Computed values

With r²SCAN+rVV10, we obtain for KSr2YSe4 (Cmmm) a magnetic moment of 0.00 μB/atom.